- ordered AlP0.5As0.25Sb0.25 (R3m, No. 160): r²SCAN hole effective mass (harmonic mean over directions) 0.286 m_e
- InS3 (P1): rSCAN hole effective mass (harmonic mean over directions) 1.849 m_e
- ordered ZnGeP0.5As1.5 (C2, No. 5): TASK hole effective mass (harmonic mean over directions) 0.178 m_e
- Al2B4AsP5 (Cm, No. 8): r²SCAN+rVV10 hole effective mass (harmonic mean over directions) 0.348 m_e, formation energy referenced to the P3m1 phases of AlB2As3 and AlB2P3 -0.483 meV per atom
- Mg8Te7O (P3m1, No. 156): r²SCAN (remark: doubtful) hole effective mass (harmonic mean over directions) 0.568 m_e
- Cu2ZnI2Cl2 (Cmm2, No. 35): r²SCAN hole effective mass (harmonic mean over directions) 1.083 m_e, maximum zone-centre vibrational frequency of the computational cell 261.2 cm^-1, formation energy referenced to the P-42m phases of Cu2ZnI4 and Cu2ZnCl4 15.38 meV per atom
- HgZn2SSe2 (Imm2, No. 44): LDA (remark: doubtful: the gap is so narrow that the bands may be inverted) hole effective mass (harmonic mean over directions) 0.081 m_e
- KTl2InF4 (Pm, No. 6): AM05 (remark: doubtful) hole effective mass (harmonic mean over directions) 2.527 m_e
- BeMgCd2Te3Se (Cm, No. 8): r²SCAN hole effective mass (harmonic mean over directions) 0.369 m_e, maximum zone-centre vibrational frequency of the computational cell 396.9 cm^-1, formation energy referenced to the P-42m phases of BeMgCd2Te4 and BeMgCd2Se4 13.70 meV per atom
- SrHgC2O6 (R-3, No. 148): r²SCAN hole effective mass (harmonic mean over directions) 2.008 m_e
- GaAl4P2N3 (C2, No. 5): PBEsol+D3(BJ) hole effective mass (harmonic mean over directions) 1.623 m_e
- NaCa2PO (P4/mmm, No. 123): mBJ hole effective mass (harmonic mean over directions) 0.376 m_e